Calculated properties

Crystal & Case & Functional & Remark & Transition-state destabilisation relative to the clean surface, both energies referenced to the gas (positive = less stable) [eV] \\
\hline
reaction of adsorbed MoOCl$_{4}$ with adsorbed Al to give adsorbed MoOCl$_{3}$ and adsorbed AlCl on Mo(110) pre-covered with 14.3 Al atoms per nm² & simulation cell of 1.12 nm² in the surface plane & rev-vdW-DF2 & this method missed its lab check on clean surfaces' barriers; only an estimate, as no saddle converged; the clean surface's value is doubtful & 3.06 \\
the reaction Ir(hfac)(CO)2* → Ir(CO)2* + hfac* on Ir(111) precovered with 7.4 Si per nm² & 1.61 nm² cell, hfac: hexafluoroacetylacetonate & rev-vdW-DF2 & this method missed its lab check on clean surfaces' barriers; only an estimate, as no saddle converged; the clean surface's value is doubtful & -0.01 \\
Rh(hfac)(CO)$_{2}$* → Rh(hfac)(CO)* + CO* on Rh(211) with 11.2 B atoms nm⁻² preadsorbed & 1.78 nm² cell, hfac: hexafluoroacetylacetonate & optB88-vdW//rev-vdW-DF2 & the same calculation in rev-vdW-DF2 missed its lab check on clean surfaces' barriers; it binds differently on the clean surface & 0.60 \\
reaction Co(tmeda)Cl2* → Co(CH3N(CH2)CH2CH2N(CH3)CH3)Cl2* + H* on Si-terminated CoSi2(111) precovered with 2.7 N(CH3)2 per nm² & 1.49 nm² cell, tmeda: tetramethylethylenediamine & optB88-vdW//rev-vdW-DF2 & the same calculation in rev-vdW-DF2 missed its lab check on clean surfaces' barriers; the clean surface was searched harder than the layer; it binds differently on the clean surface; further bonds break past the saddle & 1.05 \\
dissociation of adsorbed CoH(PF$_{3}$)$_{4}$ into adsorbed Co(PF$_{3}$)$_{4}$ and H on Co/Si-terminated CoSi(100) with 6.4 preadsorbed Cl atoms per nm² & simulation cell of 1.56 nm² in the surface plane & optB88-vdW//rev-vdW-DF2 & the same calculation in rev-vdW-DF2 missed its lab check on clean surfaces' barriers; the clean surface's value is doubtful & 1.01 \\
the reaction Ru(C2H5)Cp(CO)2* → Ru(C2H5)(CO)2* + (Cp)* on Ru(10-15) precovered with 11.8 H per nm² & 1.69 nm² cell & RPBE//rev-vdW-DF2 & the barrier may be too high, as the path starts above the reactants' lowest state; DFT didn't follow the whole path; it binds differently on the clean surface; the clean surface's value is doubtful & 2.32 \\
the reaction SiH3N(CH3)2* → SiH2N(CH3)2* + H* on Si-terminated tetragonal WSi2(112) precovered with 4.8 CH3 per nm² & 1.24 nm² cell & rev-vdW-DF2 & this method missed its lab check on clean surfaces' barriers; the surface itself rearranges; it binds differently on the clean surface & 2.04 \\
NbBr$_{5}$* + Si* → NbBr$_{4}$* + SiBr* on Si-terminated NbSi$_{2}$(10$\bar{1}$2) with a Si precoverage of 13.7 per nm² & simulation cell of 1.53 nm² in the surface plane & r²SCAN+rVV10//rev-vdW-DF2 & the same calculation in rev-vdW-DF2 missed its lab check on clean surfaces' barriers; the layer has a lower arrangement that the search missed; the surface itself rearranges & 1.39 \\